With r²SCAN+U, we obtain for Sr2FeCrO5 (Ima2) a theoretical Eg of 1.77 eV.

Calculations on MgNiFeRuO6 (R3) with HSE06 yield a theoretical Eg of 2.28 eV.